First-principles data

1. Cs2CdSnI6 in Fm-3m: r²SCAN + SOC spin splitting of the valence band 0.00 meV, valence-band spin-splitting strength α_v 0.00 eV Å, spin-orbit-induced spin splitting in the conduction band 0.00 meV, spin-splitting coefficient α for conduction electrons 0.00 eV Å
2. LuAc2SbO7 in Imma: r²SCAN + SOC spin splitting of the valence band 0.00 meV, valence-band spin-splitting strength α_v 0.00 eV Å, spin-orbit-induced spin splitting in the conduction band 0.00 meV, spin-splitting coefficient α for conduction electrons 0.00 eV Å
3. monoclinic Ca6Bi3P in No. 12: r²SCAN + SOC spin splitting of the valence band 0.00 meV, valence-band spin-splitting strength α_v 0.00 eV Å, spin-orbit-induced spin splitting in the conduction band 0.00 meV, spin-splitting coefficient α for conduction electrons 0.00 eV Å
4. monoclinic Hf2PdPtSn2 in No. 6: r²SCAN + SOC spin splitting of the valence band 35 meV, spin-orbit-induced spin splitting in the conduction band 4 meV, spin-splitting coefficient α for conduction electrons 0.16 eV Å
5. Ba2V2TeO10 in Pbca: r²SCAN + SOC spin splitting of the valence band 0.00 meV, valence-band spin-splitting strength α_v 0.00 eV Å, spin-orbit-induced spin splitting in the conduction band 0.00 meV, spin-splitting coefficient α for conduction electrons 0.00 eV Å
6. trigonal ordered Cs1.5Li0.5MgBr4 in No. 164: r²SCAN + SOC spin splitting of the valence band 0.00 meV, valence-band spin-splitting strength α_v 0.00 eV Å, spin-orbit-induced spin splitting in the conduction band 0.00 meV, spin-splitting coefficient α for conduction electrons 0.00 eV Å
7. C18H15Cl2N3O2 in P-1: r²SCAN + SOC spin splitting of the valence band 0.00 meV, valence-band spin-splitting strength α_v 0.00 eV Å, spin-orbit-induced spin splitting in the conduction band 0.00 meV, spin-splitting coefficient α for conduction electrons 0.00 eV Å
8. orthorhombic RbCdCl3 in No. 62: r²SCAN + SOC spin splitting of the valence band 0.00 meV, valence-band spin-splitting strength α_v 0.00 eV Å, spin-orbit-induced spin splitting in the conduction band 0.00 meV, spin-splitting coefficient α for conduction electrons 0.00 eV Å
9. Cs2B4O5(OH)4·H2O in P-1: r²SCAN + SOC spin splitting of the valence band 0.00 meV, valence-band spin-splitting strength α_v 0.00 eV Å, spin-orbit-induced spin splitting in the conduction band 0.00 meV, spin-splitting coefficient α for conduction electrons 0.00 eV Å
10. BiF3 in P63/mmc: r²SCAN + SOC spin splitting of the valence band 0.00 meV, valence-band spin-splitting strength α_v 0.00 eV Å, spin-orbit-induced spin splitting in the conduction band 0.00 meV, spin-splitting coefficient α for conduction electrons 0.00 eV Å
11. K3Cu(CN)4 in R3c: r²SCAN + SOC spin splitting of the valence band 0.00 meV, spin-orbit-induced spin splitting in the conduction band 0.00 meV
12. monoclinic CsSF5 in No. 11: r²SCAN + SOC spin splitting of the valence band 0.00 meV, valence-band spin-splitting strength α_v 0.00 eV Å, spin-orbit-induced spin splitting in the conduction band 0.00 meV, spin-splitting coefficient α for conduction electrons 0.00 eV Å
13. triclinic C9H9NO4 in No. 2: r²SCAN + SOC spin splitting of the valence band 0.00 meV, valence-band spin-splitting strength α_v 0.00 eV Å, spin-orbit-induced spin splitting in the conduction band 0.00 meV, spin-splitting coefficient α for conduction electrons 0.00 eV Å
14. monoclinic CsNbCl6 in No. 15: r²SCAN + SOC spin splitting of the valence band 0.00 meV, valence-band spin-splitting strength α_v 0.00 eV Å, spin-orbit-induced spin splitting in the conduction band 0.00 meV, spin-splitting coefficient α for conduction electrons 0.00 eV Å
15. BaAgF5 in P-1: r²SCAN + SOC spin splitting of the valence band 0.00 meV, valence-band spin-splitting strength α_v 0.00 eV Å, spin-orbit-induced spin splitting in the conduction band 0.00 meV, spin-splitting coefficient α for conduction electrons 0.00 eV Å
16. monoclinic ReO3F in No. 13: r²SCAN + SOC spin splitting of the valence band 0.00 meV, valence-band spin-splitting strength α_v 0.00 eV Å, spin-orbit-induced spin splitting in the conduction band 0.00 meV, spin-splitting coefficient α for conduction electrons 0.00 eV Å
17. hexagonal Mg3BN3 in No. 176: r²SCAN + SOC spin splitting of the valence band 0.00 meV, valence-band spin-splitting strength α_v 0.00 eV Å, spin-orbit-induced spin splitting in the conduction band 0.00 meV, spin-splitting coefficient α for conduction electrons 0.00 eV Å
18. rhombohedral Ba2Ti7O16 in No. 148: r²SCAN + SOC spin splitting of the valence band 0.00 meV, valence-band spin-splitting strength α_v 0.00 eV Å, spin-orbit-induced spin splitting in the conduction band 0.00 meV, spin-splitting coefficient α for conduction electrons 0.00 eV Å
19. Bi3AlSe6 in Cmc21: r²SCAN + SOC spin splitting of the valence band 3 meV, valence-band spin-splitting strength α_v 0.13 eV Å, spin-orbit-induced spin splitting in the conduction band 600 meV
20. Rb4At3Br in Cmmm: r²SCAN + SOC spin splitting of the valence band 0.00 meV, valence-band spin-splitting strength α_v 0.00 eV Å, spin-orbit-induced spin splitting in the conduction band 0.00 meV, spin-splitting coefficient α for conduction electrons 0.00 eV Å
21. orthorhombic Lu2O2(CO3) in No. 63: r²SCAN + SOC spin splitting of the valence band 0.00 meV, valence-band spin-splitting strength α_v 0.00 eV Å, spin-orbit-induced spin splitting in the conduction band 0.00 meV, spin-splitting coefficient α for conduction electrons 0.00 eV Å
22. Cs4Hg2PbSn in Amm2: r²SCAN + SOC spin splitting of the valence band 5 meV, valence-band spin-splitting strength α_v 0.21 eV Å, spin-orbit-induced spin splitting in the conduction band 17 meV, spin-splitting coefficient α for conduction electrons 0.37 eV Å
23. Tl3B3Se10 in P-1: r²SCAN + SOC spin splitting of the valence band 0.00 meV, valence-band spin-splitting strength α_v 0.00 eV Å, spin-orbit-induced spin splitting in the conduction band 0.00 meV, spin-splitting coefficient α for conduction electrons 0.00 eV Å
24. rhombohedral CsRb2TlCl6 in No. 148: r²SCAN + SOC spin splitting of the valence band 0.00 meV, valence-band spin-splitting strength α_v 0.00 eV Å, spin-orbit-induced spin splitting in the conduction band 0.00 meV, spin-splitting coefficient α for conduction electrons 0.00 eV Å
25. trigonal Lu3SCl7 in No. 156: r²SCAN + SOC spin splitting of the valence band 3 meV, spin-orbit-induced spin splitting in the conduction band 0.00 meV
26. orthorhombic Ba2CeZnSe5 in No. 36: r²SCAN + SOC spin splitting of the valence band 0.00 meV, valence-band spin-splitting strength α_v 0.05 eV Å, spin-orbit-induced spin splitting in the conduction band 0.00 meV
27. Tl5AsBr8 in F-43m: r²SCAN + SOC spin splitting of the valence band 0.00 meV, spin-orbit-induced spin splitting in the conduction band 7 meV, spin-splitting coefficient α for conduction electrons 0.09 eV Å
28. BiInSn2Te5 in Cmc21: r²SCAN + SOC spin splitting of the valence band 190 meV, valence-band spin-splitting strength α_v 0.86 eV Å, spin-orbit-induced spin splitting in the conduction band 110 meV, spin-splitting coefficient α for conduction electrons 1.3 eV Å
29. orthorhombic Fr2LiPS4 in No. 70: r²SCAN + SOC spin splitting of the valence band 0.00 meV, valence-band spin-splitting strength α_v 0.00 eV Å, spin-orbit-induced spin splitting in the conduction band 0.00 meV, spin-splitting coefficient α for conduction electrons 0.00 eV Å
30. rhombohedral CsVF6 in No. 166: r²SCAN + SOC spin splitting of the valence band 0.00 meV, valence-band spin-splitting strength α_v 0.00 eV Å, spin-orbit-induced spin splitting in the conduction band 0.00 meV, spin-splitting coefficient α for conduction electrons 0.00 eV Å
31. orthorhombic RbOH·H2O in No. 36: r²SCAN + SOC spin splitting of the valence band 5 meV, spin-orbit-induced spin splitting in the conduction band 0.00 meV
32. rhombohedral CsSb(PO4)2 in No. 148: r²SCAN + SOC spin splitting of the valence band 0.00 meV, valence-band spin-splitting strength α_v 0.00 eV Å, spin-orbit-induced spin splitting in the conduction band 0.00 meV, spin-splitting coefficient α for conduction electrons 0.00 eV Å